First-principles data

We ran r2SCAN+rVV10 on the (001) surface of AgAuNb4Br4F24 (P-1) and found that its VBM depth below vacuum is 8.03 eV. When Lu2Mn3Si (R-3m) is calculated with r²SCAN, the V/N is 17.7 Å³/atom. We ran r²SCAN on Ca2PtGeP4 (Cmmm) and found that its magnetic moment per atom is 0.00 μB per atom. We ran r²SCAN on FeAl12 (Im-3) and found that its ΔEf is -0.05 eV per atom. We ran r2SCAN+rVV10 on the (10-11) facet of cadmium tin diarsenide (R-3m) and found that its surface energy σ is 0.67 J/m². When Sc2Co2NiCuIn2 (P-4m2) is calculated with r²SCAN, the modulus of rigidity (G) is 67 GPa and the Young's modulus is 168 GPa. We ran r2SCAN+rVV10 on AsTeF (P4/nmm) and found that its ρ_calc is 5.09 g/cc, its ΔE vs. competing phases is 216 meV per atom, its cohesive energy per atom is 2.96 eV per atom and its DOS at the Fermi level is 0.07 per eV per atom. When VOI (Pmmn) is calculated with r²SCAN, the r2SCAN saturation magnetization μ_0M_s is 0.00 T. We ran r2SCAN+rVV10 on the (1 0 1) facet of VSBr (P2_1/m) and found that its surface energy σ is 0.28 J/m². We ran r²SCAN on KCu3O4 (C2/m) and found that its ΔEf is -0.83 eV per atom. We ran r2SCAN+U on CsVF3 (R-3m) and found that its maximum on-site magnetic moment is 2.31 μ_B, its saturation magnetisation μ_0M_s is 0.00 T and its FM stabilisation energy against the most favourable competing order is -44 meV per magnetic atom. We ran r²SCAN on CaMgZr2N4 (R-3m) and found that its compression modulus is 182 GPa.